DFT results

CrIn2SbO8 (Cmmm, No. 65), Cl_O center (next to 1 Cr), 1 out of 16 by SCAN+rVV10 → net spin moment of the cell 3 μB, largest spin moment on one atom 1.995 μB
Mg2TeCl2 (R-3m), Sb substituting for Te, 14.3% Sb by r2SCAN+rVV10 (remark: doubtful: the moment doesn't fit the electron count, so bands are partly filled on this k-mesh) → net spin moment of the cell 0.556 μB, largest spin moment on one atom 0.139 μB
CsTiTe2 (C2/c, No. 15), neutral Cs_i center, periodic cell with 32 atoms by LDA → net spin moment of the cell 9 μB, largest spin moment on one atom 1.419 μB
SiO2 (silicon dioxide) (P6_322, No. 182), Mg_Si center, doped with 25% magnesium by r²SCAN → net spin moment of the cell 2 μB, largest spin moment on one atom 0.472 μB
α-tellurium(IV) oxide (P4_12_12, No. 92), Fe_Te center, 1 out of 16 by r2SCAN+rVV10 → net spin moment of the cell 4 μB, largest spin moment on one atom 3.048 μB
Na2LaYSe4 (P2/m), Sb substituting for Se (next to 1 La, 3 Na and 2 Y), 1 in 16 by MS1 → net spin moment of the cell 1 μB, largest spin moment on one atom 0.269 μB
LiOH (anhydrous lithium hydroxide) (P4/nmm, No. 129), neutral V_H center, periodic cell with 24 atoms by r2SCAN+D4 → net spin moment of the cell 1 μB, largest spin moment on one atom 0.810 μB
Cu2SiO3 (Cmc21), Ga substituting for Si, 1 in 6 by GGA-PBEsol (remark: doubtful: the moment doesn't fit the electron count, so bands are partly filled on this k-mesh) → net spin moment of the cell 0.511 μB, largest spin moment on one atom 0.050 μB
tetragonal LaVO4 (I41/amd), H substituting for O, 12.5% H by rSCAN → net spin moment of the cell 1 μB, largest spin moment on one atom 0.680 μB
In2GaAl3P6 (C2, No. 5), neutral V_P center (next to 2 Al and 2 In), periodic cell with 36 atoms by SOGGA (remark: doubtful: the moment doesn't fit the electron count, so bands are partly filled on this k-mesh) → net spin moment of the cell 0.831 μB, largest spin moment on one atom 0.053 μB
scheelite calcium tungsten oxide, Mn_Ca center, 1 out of 8 by GGA-PBEsol → net spin moment of the cell 5 μB, largest spin moment on one atom 4.422 μB
CdBiS2Cl (C2/m, No. 12), Te_Cl center, 1 out of 6 by r²SCAN → net spin moment of the cell 1 μB, largest spin moment on one atom 0.561 μB
Zr2TiS6 (P-3m1, No. 164), neutral V_S center (site 1 of 3), periodic cell with 36 atoms by BEEF-vdW → net spin moment of the cell 1.997 μB, largest spin moment on one atom 0.543 μB
In7P3As4 (R3, No. 146), Sn_As center (site 2 of 2), 1 out of 8 by LDA (remark: doubtful) → net spin moment of the cell 0.015 μB, largest spin moment on one atom 0.004 μB
Sc4HfTiO10 (Cm, No. 8), neutral Ti_Sc center (site 2 of 4), periodic cell with 48 atoms by r²SCAN → net spin moment of the cell 1 μB, largest spin moment on one atom 0.464 μB
SnSi11 (P31m), neutral Si vacancy (site 2 of 5), 36-atom cell by BEEF-vdW (remark: doubtful) → net spin moment of the cell 0.247 μB, largest spin moment on one atom 0.028 μB
orthorhombic silicon(IV) selenide, Cd_Si center, 1 out of 12 by rVV10 (remark: doubtful: the moment doesn't fit the electron count, so bands are partly filled on this k-mesh) → net spin moment of the cell 1.744 μB, largest spin moment on one atom 0.152 μB
orthorhombic BaSi2 (Pnma), Ti substituting for Si (site 2 of 3), 1 in 16 by PBEsol+SOC → net spin moment of the cell 1.982 μB, largest spin moment on one atom 1.030 μB, largest orbital moment on one atom, in size 0.035 μB
Zn3AsCl3 (Pm), Ge substituting for As, 1 in 4 by r²SCAN (remark: doubtful) → net spin moment of the cell 0.927 μB
NaAl11N12 (P1, No. 1), middle impurity pair by r²SCAN (remark: doubtful) → net spin moment of the cell 4 μB
In7Te10 (R32, No. 155), Pb_In center (site 1 of 3), 1 out of 14 by r²SCAN → net spin moment of the cell 1 μB, largest spin moment on one atom 0.103 μB
Ga3Al4P4As3 (R3m, No. 160), S_P center (site 2 of 4), 1 out of 12 by LDA (remark: doubtful) → net spin moment of the cell 0.150 μB, largest spin moment on one atom 0.028 μB
thortveitite (scandium pyrosilicate), Ni_Sc center, 1 out of 6 by GGA-PBEsol → net spin moment of the cell 0.999 μB, largest spin moment on one atom 0.767 μB
Ti4Pt4GeSi3 (R3m, No. 160), neutral V_Si center (site 3 of 3), periodic cell with 36 atoms by r²SCAN → net spin moment of the cell 2 μB, largest spin moment on one atom 0.299 μB